Q: What does r2SCAN with spin–orbit coupling give for Fe$_{2}$Co$_{2}$Pt$_{3}$ in Cmmm?
A: The orbital moments (spins along a, Fe) is 0.071 μB, the orbital moments (spins along a, Co) is 0.066 μB, the orbital moments (spins along b, Fe) is 0.078 μB and the orbital moments (spins along b, Co) is 0.066 μB.

Task: estimate the HSE06 with spin–orbit coupling result for GaAl4Sb5 in Imm2.
Answer: undoped conductivity over relaxation time (600 K) 1.1e-05 ×10¹⁸ per Ω m s

Task: estimate the DFT (r2SCAN) result for LaCo2Zn9 in I41/amd.
Answer: field gradient Vzz (La) 1.10 ×10²¹ V/m², field gradient's asymmetry (La) 0.00, quadrupole coupling size (La) 5.50 MHz, highest NQR line (La) 1.18 MHz, field gradient Vzz (Co) 5.78 ×10²¹ V/m² and field gradient's asymmetry (Co) 0.43

Q: What does r2SCAN with spin–orbit coupling give for Y2CoRhB2N2 in P-4m2?
A: The magnetic anisotropy constant is 0.015 MJ/m³ and the magnetic anisotropy energy is 0.0087 meV per magnetic atom.

Q: What does r2SCAN shifted to the HSE06 gap with spin–orbit coupling give for Zr$_{2}$AtCl$_{5}$ in Amm2?
A: The direct absorption at 589 nm is 15 per μm.

Task: estimate the r2SCAN with spin–orbit coupling result for Y2Co2Sn in Cmmm.
Answer: magnetic anisotropy constant 0.66 MJ/m³ and magnetic anisotropy energy 0.21 meV per magnetic atom

Task: estimate the DFT (r2SCAN) result for Zr$_{3}$Au$_{2}$Al in Fd-3m.
Answer: quadrupole coupling size (Au) 176 MHz and highest NQR line (Au) 87.8 MHz

Task: estimate the r2SCAN with spin–orbit coupling result for Ba2MgBiSb in Cmc21 (remark: The undoped crystal's own electrons and holes change the coefficient by 10 μV/K or more up to 10¹⁸ per cm³ at 900 K, and the second set's often at heavier doping and lower temperature too. Those values hang on the gap, and on giving electrons and holes the same relaxation time. r2SCAN usually makes a gap too narrow. HSE06 gives these bands a gap of 0.82 eV).
Answer: undoped conductivity over relaxation time (a, 300 K) 2e-06 ×10¹⁸ per Ω m s, undoped conductivity over relaxation time (b, 300 K) 7.8e-07 ×10¹⁸ per Ω m s and undoped conductivity over relaxation time (c, 300 K) 5.6e-07 ×10¹⁸ per Ω m s

Q: What does DFT (r2SCAN) give for the 193Ir Mössbauer spectrum of YbHfIr$_{2}$ in P4/mmm?
A: The quadrupole splitting (Ir) is 0.81 mm/s, the field gradient Vzz (Ir) is 5.23 ×10²¹ V/m² and the field gradient's asymmetry (Ir) is 0.00.

Q: What does DFT (r2SCAN) give for CaLaMg in P4/nmm?
A: The quadrupole coupling size (Mg) is 0.217 MHz and the highest NQR line (Mg) is 0.065 MHz.

Q: What does r2SCAN with HSE06 band edges give for the point defect Fe$_{\mathrm{Ba}}$ in tetragonal BaTiO$_{3}$ in P4mm (remark: By its imaginary polar vibration the perfect crystal would distort at 0 K, and these numbers are for the undistorted form)?
A: The zero phonon line (electron capture at charge +2) is 2.17 eV, the relaxation energy (electron capture at charge +2) is 0.77 eV, the mean phonon energy (electron capture at charge +2) is 72 meV, the emission peak if radiative (electron capture at charge +2) is 1.41 eV and the emission width at 300 K (electron capture at charge +2) is 0.59 eV.

Q: What does DFT (r2SCAN) give for LuNbOs$_{2}$ in P4/mmm?
A: The field gradient Vzz (Os) is 5.77 ×10²¹ V/m², the field gradient's asymmetry (Os) is 0.00, the quadrupole coupling size (Os) is 120 MHz and the highest NQR line (Os) is 60.0 MHz.

Task: estimate the r2SCAN+rVV10 with HSE06 band edges result for the VSe$_{2}$/1L Bi$_{2}$Se$_{3}$ contact (remark: this method failed a lab check: a barrier's change between two contacts, against spectra).
Answer: electron barrier -0.329 eV

Q: What does DFT (r2SCAN) give for Fe$_{68}$Zr$_{6}$B$_{26}$ glass (remark: a learned potential made the glass; the density missed its lab check)?
A: The mean coordination by solid-angle shells is 11.845 and the mean bond length by solid-angle shells is 2.472 Å.

Q: What does DFT (r2SCAN) give for Sc$_{3}$Co$_{2}$IrSn$_{3}$ in P-62m?
A: The field gradient Vzz (Ir) is 28.4 ×10²¹ V/m², the field gradient's asymmetry (Ir) is 0.05, the quadrupole coupling size (Ir) is 560 MHz and the highest NQR line (Ir) is 280 MHz.

Task: estimate the hybrid DFT (HSE06) result for C$_{13}$H$_{5}$Cl$_{4}$N$_{2}$S in P-1.
Answer: calculated least direct gap 1.58 eV